Calculated properties

At the PBE level, MgBe$_3$O$_4$ (Cm) shows a mean distance from Be to its 4 nearest neighbours of 1.711 Å and a mean distance from Mg to its 4 nearest neighbours of 1.888 Å.